tetragonal ScFeCo2C [No. 123] was studied in r²SCAN, where its nearest neighbours (Co–C) equals 1.92 Å, its nearest neighbours (Fe–C) equals 1.92 Å and its nearest neighbours (Sc–Co) equals 2.71 Å.
tetragonal CdTl2SnPo4 [No. 121] was studied in r²SCAN+rVV10, where its nearest neighbours (Sn–Po) equals 2.89 Å, its nearest neighbours (Cd–Po) equals 2.96 Å and its nearest neighbours (Tl–Po) equals 3.63 Å.
Within r²SCAN+rVV10, triclinic C13H13CuKN2O3S [No. 2] is found to have a nearest neighbours (K–O) of 2.58 Å.
MgNiAu6 [P4/mmm] was studied in r²SCAN, where its nearest neighbours (Au–Au) equals 2.82 Å, its nearest neighbours (Ni–Au) equals 2.83 Å and its nearest neighbours (Mg–Au) equals 2.86 Å.
Within r²SCAN, rhombohedral Ce5Am3N8 [No. 166] is found to have a nearest neighbours (Ce–N) of 2.49 Å and a nearest neighbours (Am–N) of 2.55 Å.
tetragonal CeCrN2H [No. 123] was studied in r²SCAN, where its nearest neighbours (Cr–H) equals 1.69 Å, its nearest neighbours (Cr–N) equals 1.95 Å and its nearest neighbours (Ce–N) equals 2.58 Å.
Within r²SCAN, rhombohedral Ba2MnIr3O12 [No. 166] is found to have a nearest neighbours (Mn–O) of 1.85 Å, a nearest neighbours (Ir–O) of 1.89 Å and a nearest neighbours (Ba–O) of 2.83 Å.
orthorhombic trimanganese carbide [No. 63] was studied in r²SCAN, where its nearest neighbours (Mn–C) equals 2.06 Å.
Within r²SCAN, orthorhombic SrLa3Mg4 [No. 47] is found to have a nearest neighbours (La–Mg) of 3.42 Å and a nearest neighbours (Sr–Mg) of 3.49 Å.
La3Ru2Cu2Ge4 [Immm] was studied in r²SCAN, where its nearest neighbours (Cu–Ge) equals 2.41 Å, its nearest neighbours (Ru–Ge) equals 2.47 Å, its nearest neighbours (La–Ru) equals 3.17 Å and its nearest neighbours (La–Cu) equals 3.22 Å.
orthorhombic Zr5Ir2In4 [No. 55] was studied in r²SCAN, where its nearest neighbours (Zr–Ir) equals 2.68 Å, its nearest neighbours (Ir–In) equals 2.89 Å and its nearest neighbours (Zr–In) equals 3.09 Å.
Within r²SCAN+rVV10, rhombohedral La2TeS [No. 166] is found to have a nearest neighbours (La–S) of 2.92 Å and a nearest neighbours (La–Te) of 3.26 Å.